Calculated properties

Task: estimate the r²SCAN on HSE06 geometries result for S on O's site next to a vacancy of O in monoclinic HfO2 (P21/c) (charge +1, spin 1/2, on the O site with 3 Hf at a mean 2.08 Å and the O site with 3 Hf at a mean 2.08 Å, about C1 symmetry).
Answer: total spin-up minus spin-down population of the Hf atoms 0.62 electrons, total spin-up minus spin-down population of the O atoms 0.30 electrons and total spin-up minus spin-down population of the S atoms 0.08 electrons